Calculated properties

[DFT (PBE)] double perovskite NbYBa₂O₆, (111) plane strained biaxially by +1%: energy relative to the unstrained structure = 2.238 meV/atom, average in-plane stress (tensile positive) = 2.305 GPa